SnSi3S4Se4, 2D slab by DFT-PBE (remark: doubtful: the cell and its end members may not have kept one structure) → energy of mixing from SiSSe and SnSSe as such sheets 43.04 meV/atom